DFT results

Task: estimate the PBE+D3(BJ) result for BiSbTe2 (P3m1) ((0001) biaxial strain, ε = +1.2%).
Answer: mean atomic volume 33 Å3/atom

As measured, S (Fddd) has a Young's modulus of 19.5 GPa. As measured, S (amorphous, glassy) has a Poisson's ratio of 0.379 (273 K). As measured, S (orthorhombic, Fddd) has a shear modulus of 5.3 GPa (single crystal, 298 K, isotropic aggregate value).
Q: What does MACE-MPA-0 (machine-learned potential) give for S (P3121) (remark: doubtful: it relaxed to a cell whose proportions differ from the given one's by over 8%)?
A: The G_Hill is 3.13 GPa, the E_VRH is 8.35 GPa and the Poisson's ratio (Voigt–Reuss–Hill average) is 0.333.

Task: estimate the DFT (PBEsol) result for InGa4AlP6 (R3).
Answer: unit-cell edge length a 6.734 Å, unit cell dimension c 19.22 Å, density 4.003 g/cm³ and mean NN distance 2.370 Å

Task: estimate the DFT (PBE) result for Hf3Ge3N8 (R3).
Answer: electron effective mass m* 0.32 m_e

Q: What does HSE06@PBE give for SnSi5 (C2/m) ((100) biaxial strain, ε = +3%)?
A: The calculated lowest direct bandgap is 0.948 eV.

Task: estimate the DFT (r2SCAN) result for In3GaTe2Se2 (C2).
Answer: calculated lowest direct bandgap 0.526 eV

Q: What does DFT (PBEsol) give for NbSi6C5Ge2 (R3m)?
A: The unit-cell edge length a is 3.103 Å, the unit cell dimension c is 66.73 Å, the density is 4.180 g/cm³ and the mean NN distance is 2.044 Å.

Task: estimate the DFT (PBEsol) result for ordered Al0.5Ga0.5N (R-3m).
Answer: heat of formation -0.7 eV/atom

Q: What does MACE-MPA-0 (machine-learned potential) give for Ti3W9Al4 (C2) ((001) biaxial strain, ε = -0.8%)?
A: The E(ε) − E(0) is 3.156 meV per atom and the average in-plane stress (tensile positive) is -4.119 GPa.

Q: What does DFT (PBE) give for InGaSeTe (P3m1)?
A: The calculated energy band gap is 0.0 eV.

Task: estimate the DFT (PBEsol) result for ordered In0.5Sc0.5N (P3m1) (at 6 gigapascals).
Answer: frequency of the lowest Γ-point optical mode (negative values denote imaginary frequencies) 124.5 cm-1 and average ε_∞ 6.849

Q: What does DFT (PBE) give for A15 V3Ge (Pm-3n)?
A: The near-Fermi-level density of states (DOS, window half-width ≈ 0.2 eV) is 1.474 states/eV per atom.